Simulation summary

cubic diamond (C), +3% strain applied along the [001] axis by DFT-PBE (remark: without LO-TO splitting) → highest zone-center phonon 1266 cm-1 [lab value: unstrained C (diamond, Fd-3m): highest zone-centre phonon = 1332 cm⁻¹ (single crystal, T2g, Raman)]
luzonite-type In₀.₇₅Ga₀.₂₅As in P-43m, (001)-plane biaxial strain: -1.5% by DFT-PBE → energy relative to the unstrained cell 2.994 meV/atom, mean in-plane stress, positive in tension -1.167 GPa